DFT results

K3CeSb2Te6 (C2/m, No. 12); r²SCAN+rVV10; separation of the two highest valence bands in the VBM spin channel 0.69 eV; ΔE to VB top of opposite spin 0.69 eV
Mn2CrO4 (C2/c, No. 15); r²SCAN+U; separation of the two highest valence bands in the VBM spin channel 0.44 eV
KLiU2S5 (I4/mcm, No. 140); r2SCAN; separation of the two highest valence bands in the VBM spin channel 0.09 eV
Sr2Cu2TeO6Br2 (P21/c); r2SCAN; separation of the two highest valence bands in the VBM spin channel 0.00 eV
Ba2Ce(CO3)3F (P2_1/m, No. 11); r²SCAN+U; separation of the two highest valence bands in the VBM spin channel 0.00 eV; ΔE to VB top of opposite spin 1.72 eV
CrSnSe2 (P1, No. 1); r2SCAN; separation of the two highest valence bands in the VBM spin channel 0.20 eV
AgMnAuO4 (Imma, No. 74); r²SCAN+U; separation of the two highest valence bands in the VBM spin channel 0.08 eV
Na6BiF12 (P-1); r2SCAN; separation of the two highest valence bands in the VBM spin channel 0.07 eV; ΔE to VB top of opposite spin 0.03 eV
Ca2MnO3 (P-3m1); r²SCAN+U; separation of the two highest valence bands in the VBM spin channel 0.00 eV
SrPuNbO6 (P-31c); r2SCAN; separation of the two highest valence bands in the VBM spin channel 0.01 eV
CoMnB2O5 (P-1, No. 2); r²SCAN+U; separation of the two highest valence bands in the VBM spin channel 0.02 eV
AgZrGe2O7 (C2, No. 5); r2SCAN; separation of the two highest valence bands in the VBM spin channel 0.30 eV